Calculated properties

tetragonal MoGeSb(110) slab (P4/nmm, no. 129) / DFT-PBEsol / electron work function 4.6 eV
orthorhombic TaCoSi(013) slab (Pnma, no. 62), non-spin-polarized / DFT-PBEsol / electron work function 4.5 eV
tetragonal SrIr$_2$As$_2$(001) slab (I4/mmm, no. 139) / DFT-r2SCAN / electron work function 1.7 eV
tetragonal Gd$_5$IrSb$_4$(310) slab (I4/m, no. 87) / r2SCAN+rVV10 / electron work function 4.2 eV
trigonal LiMgPtGa(0001) slab (P$\bar{3}$m1, no. 164) / r2SCAN+rVV10 / electron work function 2.9 eV
tetragonal CaZr$_2$C$_2$O(001) slab (P4/nmm, no. 129) / DFT-r2SCAN / electron work function 1.4 eV
orthorhombic Ni$_2$PtAl$_3$(001) slab (Cmmm, no. 65), non-spin-polarized / DFT-r2SCAN / electron work function 4.4 eV
Ti$_2$SiC MAX phase(10$\bar{1}$2) slab / DFT-r2SCAN / electron work function 3.3 eV
Ga8Ge (Fmmm), (131) surface / DFT-r2SCAN / electron work function 4.3 eV
SmAu4Si2(010) surface (Cmmm) / DFT-r2SCAN / electron work function 4.3 eV
Ga3TcN4 (Pmn21), (120) surface / DFT-r2SCAN / electron work function 4.9 eV
hexagonal YCo$_3$B$_2$(11$\bar{2}$2) slab (P6/mmm, no. 191) / DFT-r2SCAN / electron work function 3.8 eV
trigonal CsCa$_2$NH$_2$(0001) slab (P$\bar{3}$m1, no. 164) / r2SCAN+rVV10 / electron work function 2.1 eV
monoclinic La$_4$Cu$_2$Te$_3$(10$\bar{1}$) slab (C2/m, no. 12) / DFT-r2SCAN / electron work function 3.1 eV
CsPtGa2 (R-3m), (0001) surface / DFT-r2SCAN / electron work function 1.6 eV
orthorhombic HfCoAs(101) slab (Pnma, no. 62), non-spin-polarized / DFT-r2SCAN / electron work function 3.7 eV
orthorhombic Mn$_2$CoSn$_3$(010) slab (Cmmm, no. 65) / DFT-r2SCAN / electron work function 4.3 eV
β1-Cu3Al (Fm-3m), (110) surface / DFT-r2SCAN / electron work function 4.8 eV
hexagonal Ti$_2$ZnO(10$\bar{1}$0) slab (P6$_3$/mmc, no. 194) / DFT-r2SCAN / electron work function 3.5 eV
C15 ScAl2 (Fd-3m), (311) surface / DFT-r2SCAN / electron work function 3.9 eV
orthorhombic Pd$_7$Se$_4$(001) slab (P2$_1$2$_1$2, no. 18) / DFT-r2SCAN / electron work function 5.1 eV
orthorhombic CrTa$_5$Te$_4$(010) slab (Cmmm, no. 65), non-spin-polarized / r2SCAN+rVV10 / electron work function 3.9 eV
ScTi2O (P4/nmm), (001) surface / DFT-r2SCAN / electron work function 1.6 eV
Ru2Si (Pnma), (010) surface / DFT-r2SCAN / electron work function 4.8 eV
HfGa2-type TiAl$_2$(114) slab / DFT-r2SCAN / electron work function 4.3 eV
rhombohedral InTa$_3$S$_6$(0001) slab (R32, no. 155) / r2SCAN+rVV10 / electron work function 4.5 eV
orthorhombic TiMnCo(013) slab (Imma, no. 74) / DFT-r2SCAN / electron work function 4.1 eV
RuB (P-6m2), (11-22) surface / DFT-r2SCAN / electron work function 4.4 eV
tetragonal HfGa$_2$Al(213) slab (I4/mmm, no. 139) / DFT-r2SCAN / electron work function 4.0 eV
hexagonal BeWN$_2$(10$\bar{1}$0) slab (P6$_3$mc, no. 186) / DFT-r2SCAN / electron work function 4.1 eV
orthorhombic YTaN$_2$(111) slab (Pnma, no. 62) / DFT-r2SCAN / electron work function 3.2 eV
TaBe (Cmcm), (130) surface / DFT-r2SCAN / electron work function 4.8 eV